Calculated properties

Zr3N4 [Pnma], (201) surface | r2SCAN+rVV10 (remark: may be polar) | specific surface energy: 2.17 J/m2